First-principles data

vdW-DF3-opt2 predicts that a CsPtF6(11-20) slab [R-3m] (thickness t = 12.0 Å) (remark: doubtful: it includes the strain energy of another functional's geometry) has a surface energy of 0.16 J/m2.

HSE06 gives a Fr2Se(110) slab [Fm-3m] (thickness t = 11.9 Å) a surface energy of 0.16 J/m2.

PBEsol gives a Ta3Mo2Rh(010) slab [Cmmm] (thickness t = 20.1 Å) a surface energy of 3.40 J/m2.

PET-OMat-S (machine-learned potential) gives the (010) surface of HfTa5Mn6 [Cmmm] (12.9 Å film) a surface energy of 2.78 J/m2.

N12 gives a Sc6RuGe2(10-10) slab [P-62m] (thickness t = 18.7 Å) (remark: doubtful: it includes the strain energy of another functional's geometry) a surface energy of 1.38 J/m2.

HSE06 predicts that a MoSi3C4(010) slab [Cm] (thickness t = 7.7 Å) (remark: doubtful: it includes the strain energy of another functional's geometry) has a surface energy of 2.23 J/m2.

PBEsol gives the (0001) surface of Ba3CrN3 [P63/m] (5.4 Å film) a surface energy of 0.51 J/m2.

HSE06 gives the (100) surface of CoPt8 [I4/mmm] (8.2 Å film) (remark: doubtful: it includes the strain energy of another functional's geometry) a surface energy of 2.22 J/m2.